When a neutral phosphorus-on-gallium antisite defect (PGa) (site 7 of 8) in Ga<sub>8</sub>PAs<sub>6</sub>Sb (space group Pm, monoclinic) (32-atom cell, from the pure elements) is calculated with SCAN+rVV10 (remark: doubtful: it includes the strain energy of another functional's geometry), the defect formation enthalpy ΔH<sub>f</sub> is 2.33 eV.

When a neutral tin-site vacancy (VSn) (next to 2 Ge and 2 Si) in ordered Si<sub>0.5</sub>Ge<sub>0.3</sub>Sn<sub>0.2</sub> (space group Imm2, orthorhombic) (30-atom cell, from the pure elements) is calculated with GGA-PBEsol, the defect formation enthalpy ΔH<sub>f</sub> is 2.20 eV.

We ran HSE on a neutral iridium-site vacancy (VIr) in Ir<sub>2</sub>AuZn<sub>4</sub> (space group Cmmm, orthorhombic) (28-atom cell, from the pure elements) (remark: doubtful: it includes the strain energy of another functional's geometry) and found that its defect formation enthalpy ΔH<sub>f</sub> is 1.22 eV.

We ran GGA-PBEsol on a neutral magnesium-site vacancy (VMg) (next to 12 Mg) in Mg<sub>14</sub>ZrNi (space group P-6m2, hexagonal) (32-atom cell, from the pure elements) and found that its defect formation enthalpy ΔH<sub>f</sub> is 0.79 eV.

When a neutral In vacancy (site 1 of 3) in In5P4As (space group C2/m) (30-atom cell, from the pure elements) is calculated with r²SCAN, the defect formation enthalpy ΔH<sub>f</sub> is 2.38 eV.

We ran r2SCAN+D3(BJ)-ATM on the neutral sulfur self-interstitial (S<sub>i</sub>) in mercury indium sulfide (space group I4<sub>1</sub>/amd, tetragonal) (28-atom cell, from the pure elements) and found that its defect formation enthalpy ΔH<sub>f</sub> is 1.48 eV.

We ran r²SCAN on a neutral titanium-site vacancy (v<sub>Ti</sub>) (14-fold site) in Ti<sub>2</sub>V<sub>5</sub>W<sub>5</sub> (space group P3m1, trigonal) (36-atom cell, from the pure elements) and found that its defect formation enthalpy ΔH<sub>f</sub> is 3.33 eV.

We ran r²SCAN on neutral oxygen at an interstitial site (O<sub>i</sub>) in SrPdAg<sub>4</sub> (space group F-43m, cubic) (24-atom cell, from the pure elements) and found that its defect formation enthalpy ΔH<sub>f</sub> is -1.76 eV.

When a neutral titanium-on-silicon antisite defect (TiSi) (site 3 of 3) in ordered TiSi<sub>0.75</sub>Ge<sub>0.25</sub> (space group P2/m, monoclinic) (32-atom cell, from the pure elements) is calculated with GGA-PBEsol, the defect formation enthalpy ΔH<sub>f</sub> is 0.79 eV.

We ran PET-OMat-S (machine-learned potential) on a neutral vanadium-on-cobalt antisite defect in V<sub>4</sub>Fe<sub>3</sub>Co (space group P4/mmm, tetragonal) (32-atom cell, from the pure elements) and found that its defect formation enthalpy ΔH<sub>f</sub> is -0.23 eV.

We ran r2SCAN+SOC on a neutral rhodium-on-molybdenum antisite defect (RhMo) in MoRh<sub>2</sub> (space group Cmcm, orthorhombic) (36-atom cell, Rh-rich) (remark: doubtful: it includes the strain energy of another functional's geometry) and found that its defect formation enthalpy ΔH<sub>f</sub> is -0.45 eV.

We ran N12 on a neutral gold-site vacancy (VAu) in Pd<sub>6</sub>Au<sub>2</sub>Ag (space group C2/m, monoclinic) (36-atom cell, from the pure elements) (remark: doubtful: it includes the strain energy of another functional's geometry) and found that its defect formation enthalpy ΔH<sub>f</sub> is 1.91 eV.

We ran SevenNet-0+D3(BJ) (machine-learned potential) on neutral copper at an interstitial site (Cu<sub>i</sub>) in Hf<sub>2</sub>Ti<sub>2</sub>S<sub>5</sub>Se<sub>3</sub> (space group Pm, monoclinic) (24-atom cell, from the pure elements) and found that its defect formation enthalpy ΔH<sub>f</sub> is -0.08 eV.

When a neutral mercury-site vacancy (VHg) (site 1 of 3) in ordered Hg<sub>0.6</sub>Zn<sub>0.4</sub>Se (space group Cm, monoclinic) (30-atom cell, from the pure elements) is calculated with PET-OMAD-S (machine-learned potential), the defect formation enthalpy ΔH<sub>f</sub> is 1.80 eV.

We ran HSE on a neutral Rh-on-Zn antisite in ScRhZn4 (space group F-43m) (24-atom cell, from the pure elements) (remark: doubtful: it includes the strain energy of another functional's geometry) and found that its defect formation enthalpy ΔH<sub>f</sub> is 0.27 eV.

When a neutral zirconium-site vacancy (VZr) in ScZrIrAg (space group F-43m, cubic) (32-atom cell, from the pure elements) is calculated with optB88-vdW (remark: doubtful: it includes the strain energy of another functional's geometry), the defect formation enthalpy ΔH<sub>f</sub> is 1.01 eV.

We ran r²SCAN on a neutral tantalum-site vacancy (VTa) (site 3 of 3) in Ta<sub>6</sub>NbWC<sub>8</sub> (space group Immm, orthorhombic) (32-atom cell, from the pure elements) (remark: doubtful) and found that its defect formation enthalpy ΔH<sub>f</sub> is 3.73 eV.

We ran GGA-PBEsol on a neutral Y vacancy in YZn6Ga2 (space group P4/mmm) (36-atom cell, from the pure elements) (remark: doubtful) and found that its defect formation enthalpy ΔH<sub>f</sub> is 3.28 eV.

When a neutral antimony-on-phosphorus antisite defect (SbP) in Al<sub>3</sub>PAsSb (space group C222<sub>1</sub>, orthorhombic) (24-atom cell, from the pure elements) is calculated with r²SCAN, the defect formation enthalpy ΔH<sub>f</sub> is 1.29 eV.

When neutral nitrogen at an interstitial site (N<sub>i</sub>) in VSiSb (space group P4/nmm, tetragonal) (24-atom cell, from the pure elements) is calculated with rSCAN (remark: doubtful: it includes the strain energy of another functional's geometry), the defect formation enthalpy ΔH<sub>f</sub> is 1.77 eV.

When a neutral Ge vacancy in GeSi5 (space group P63mc) (48-atom cell, Ge-rich) is calculated with HSE (remark: doubtful: it includes the strain energy of another functional's geometry), the defect formation enthalpy ΔH<sub>f</sub> is 4.38 eV.

When a neutral tungsten-site vacancy (VW) (site 3 of 6) in ZrTaW<sub>14</sub> (space group Cmmm, orthorhombic) (32-atom cell, from the pure elements) is calculated with r²SCAN, the defect formation enthalpy ΔH<sub>f</sub> is 3.33 eV.

When a neutral antimony-site vacancy (VSb) in K<sub>3</sub>Ag<sub>3</sub>Sb<sub>2</sub> (space group R-3m, rhombohedral) (32-atom cell, from the pure elements) is calculated with PET-OMat-S (machine-learned potential), the defect formation enthalpy ΔH<sub>f</sub> is 1.75 eV.

We ran rev-vdW-DF2 on a neutral oxygen-site vacancy (VO) (site 6 of 6) in CdSnO<sub>2</sub> (space group Pm, monoclinic) (24-atom cell, from the pure elements) and found that its defect formation enthalpy ΔH<sub>f</sub> is 2.98 eV.

When a neutral S interstitial in Pb2CdSn2S5 (space group C2/m) (30-atom cell, from the pure elements) is calculated with r2SCAN+rVV10, the defect formation enthalpy ΔH<sub>f</sub> is 0.86 eV.

When a neutral calcium-site vacancy (VCa) in CaIn<sub>5</sub>O<sub>8</sub> (space group F-43m, cubic) (56-atom cell, from the pure elements) is calculated with DFT-LDA (remark: doubtful: it includes the strain energy of another functional's geometry), the defect formation enthalpy ΔH<sub>f</sub> is 5.55 eV.

We ran AM05 on a neutral indium-site vacancy (VIn) (site 2 of 4) in In<sub>4</sub>GaP<sub>2</sub>Sb<sub>3</sub> (space group P1, triclinic) (30-atom cell, from the pure elements) (remark: doubtful: it includes the strain energy of another functional's geometry) and found that its defect formation enthalpy ΔH<sub>f</sub> is 3.07 eV.

We ran HSE on a neutral lithium-on-indium antisite defect (LiIn) in Li<sub>2</sub>InGaTe<sub>4</sub> (space group I-4, tetragonal) (40-atom cell, from the pure elements) (remark: doubtful: it includes the strain energy of another functional's geometry) and found that its defect formation enthalpy ΔH<sub>f</sub> is 1.92 eV.

We ran r²SCAN on the neutral oxygen self-interstitial (O<sub>i</sub>) in monoclinic La<sub>2</sub>MnNiO<sub>6</sub> (40-atom cell, from the pure elements) (remark: doubtful: the cells may differ in a second way, such as a distortion that only some of them made, so their differences needn't come from the stated change) and found that its defect formation enthalpy ΔH<sub>f</sub> is 2.13 eV.

When a neutral Rh-on-Sb antisite (4-fold site) in Sr2Rh4GeSb3 (space group P-4m2) (30-atom cell, from the pure elements) is calculated with GGA-PBEsol, the defect formation enthalpy ΔH<sub>f</sub> is 1.32 eV.

We ran HSE on a neutral aluminum-on-gold antisite defect (AlAu) (site 2 of 3) in Ba<sub>4</sub>Au<sub>3</sub>Al (space group Pmm2, orthorhombic) (32-atom cell, from the pure elements) (remark: doubtful: it includes the strain energy of another functional's geometry) and found that its defect formation enthalpy ΔH<sub>f</sub> is 1.24 eV.

We ran mBEEF on a neutral Sr interstitial in SrCu2GeS4 (space group P3221) (24-atom cell, from the pure elements) (remark: doubtful: it includes the strain energy of another functional's geometry) and found that its defect formation enthalpy ΔH<sub>f</sub> is -0.24 eV.